First-principles data

1. amorphous W45Si30C25, melt-quenched: GGA-PBEsol (remark: some light atoms bonded to each other; not fully relaxed; a learned potential made the glass) minimum C–C interatomic distance 1.42 Å, min. C-to-Si NN distance 1.82 Å, min. C-to-W NN distance 1.97 Å, minimum Si–Si interatomic distance 2.30 Å, min. Si-to-W NN distance 2.37 Å, minimum W–W interatomic distance 2.55 Å
2. W30Si45C25 in the amorphous state, melt-quenched: GGA-PBEsol (remark: some light atoms bonded to each other; a learned potential made the glass) minimum C–C interatomic distance 1.36 Å, min. C-to-W NN distance 1.98 Å, min. C-to-Si NN distance 1.80 Å, minimum W–W interatomic distance 2.62 Å, min. W-to-Si NN distance 2.37 Å, minimum Si–Si interatomic distance 2.27 Å